Simulation summary

formula, space group, theory, result
Ba1 Ge2 Pd2, I4/mmm, DFT (PBEsol), formation energy -0.69 eV/atom
Ge1 Sb1 Te1, P3̄m1, HSE06 hybrid DFT, computed band gap 0.00 eV
zirconium dichloride, P6₃/mmc, G0W0 with spin-orbit coupling, computed band gap 1.49 eV
GaGeAsTe, R3m, r2SCAN+rVV10, magnetic moment 0.00 μB/atom
Cu2 Ge2 Y1, I4/mmm, r2SCAN meta-GGA, shear modulus 61 GPa; Young's modulus 155 GPa
ZnB2Se4, I-4, r2SCAN meta-GGA, formation energy -0.34 eV/atom
chalcopyrite copper aluminum ditelluride, -, HSE06+D3, magnetic moment 0.00 μB/atom
Nb4V3, P6/mmm, DFT (PBEsol), bulk modulus 184 GPa